Computed values

Within HSE06, a defect pair of H in an interstitial position and Ga on the As site (Hᵢ–Ga_As) in cubic GaAs (spin state with total moment 1 μB for defect charge 0 and 0 μB for defect charge -1) is found to have a ΔQ (0/-1) of 2.40 amu^½ Å and a largest single-atom relaxation between charge states 0 and -1 of 0.12 Å.